With r2SCAN meta-GGA, we obtain for the recoil ejection of Br from the surface of H/Si(100)-(2×1) (1 H per dimer atom, then H → Br at 3.4 nm⁻²) (kick along the outward normal to the Br atom, which has 1 Br-Si bond to the surface and is outermost, 1.18 nm² cell at 0 K) (remark: Bader's method divides the host's own bonds unreliably) a mean Bader charge of the Si bonded to it (before the kick) of 0.52 e.